Simulation summary

RuFeO4 (space group I41md) was studied in r²SCAN+U, where its largest atomic moment equals 3.89 μB and its magnetisation equals 0.00 T.
Within DFT-PBE, ErPt2Si (space group R-3m) (remark: 4f moments left out) is found to have a net magnetic moment of 0.00 μB per atom.
SmLiSe2 (space group R-3m) was studied in DFT-PBE (remark: 4f moments left out), where its net magnetic moment equals 0.00 μB per atom.
Zn2BeAs2 (space group P-4m2) was studied in DFT (r2SCAN), where its formation energy equals -0.12 eV per atom.
ordered WI1.5Cl1.5 (space group P-62m) was studied in r²SCAN+U+rVV10, where its volume equals 33.8 Å³ per atom.
Ba6FeO7 (space group Immm) (transition: Néel) was studied in r²SCAN+U fit to orders, where its Curie-Weiss temperature by the fit to orders equals -289 K, its magnon bandwidth by the fit to orders equals 39 meV and its magnon speed by the fit to orders equals 21.6 km/s.
Experiment gives ZrF4 (C2/c) a density of 4.5 g/cm³ and a cohesive energy of 5.85 eV per atom (heats of formation). Within r²SCAN+rVV10, ZrF4 (space group I4/mmm) is found to have a density of 4.22 g/cm³ and a cohesive energy of 5.85 eV/atom.
Within DFT-PBE, Al3PdTb2 (space group R-3m) is found to have a density of 7.05 g/cm³ and a states at Fermi level of 0.57 per eV per atom.
Within PBE0, dilithium metasilicate (space group Cmc21) is found to have a theoretical band gap of 7.92 eV.
anticotunnite dicesium selenide was studied in DFT (r2SCAN), where its net magnetic moment equals 0.00 μB per atom.
In experiments on NiLaO3 (perovskite, R-3c), the density is 7.212 g/cm³ (from unit-cell volume). NiLaO3 (space group I4/mcm) was studied in r²SCAN+U, where its density equals 7.19 g/cm³, its energy above competing phases equals -38 meV/atom and its states at Fermi level equals 0.12 per eV per atom.
Ti2LuKO6 (space group Pmc21) was studied in r²SCAN+U, where its net magnetic moment equals 0.00 μB per atom.
Within r²SCAN+U, MnHgK2Cl6 (space group I4/m) is found to have a volume of 26.4 Å³ per atom.
Within DFT (r2SCAN), TiK2P2 (space group I-42d) is found to have a net magnetic moment of 0.00 μB per atom.
As measured, Bi2Ni3S2 (parkerite, Pmc21) has a density of 8.4 g/cm³. Within DFT (r2SCAN), Bi2Ni3S2 (space group C2/c) is found to have a density of 8.66 g/cm³, an energy above competing phases of 50 meV/atom, a cohesive energy of 3.76 eV/atom and a states at Fermi level of 0.42 per eV per atom.
Within r²SCAN+U, FeMnLuO4 (space group R3m) is found to have a density of 6.60 g/cm³ and an energy above competing phases of 32 meV/atom.
Cu2Ni3O5 (space group C2/c) was studied in DFT (r2SCAN), where its volume equals 9.3 Å³ per atom.
Zr2SrBaO3N2 (space group P4/nmm) was studied in DFT (r2SCAN), where its formation energy equals -2.69 eV per atom.
Within DFT (r2SCAN), GaRh4Co2Ge (space group R-3m) is found to have a volume of 13.1 Å³ per atom.
Nb3Mn2Li3O12 (space group R3) was studied in DFT (r2SCAN) (remark: the magnetic order is undecided), where its net magnetic moment equals 0.10 μB per atom.
Cr2O5P (space group I41/amd) was studied in DFT-PBE, where its net magnetic moment equals 0.00 μB per atom.
scandium thiophosphate (space group C2/m) was studied in r²SCAN+rVV10, where its density equals 2.50 g/cm³, its energy above competing phases equals 14 meV/atom and its cohesive energy equals 4.42 eV/atom.
Within DFT (r2SCAN), MgLuBC2 (space group Cm) is found to have a net magnetic moment of 0.00 μB per atom.
BePbO3 (space group C2/m) was studied in DFT (r2SCAN), where its bulk modulus equals 141 GPa.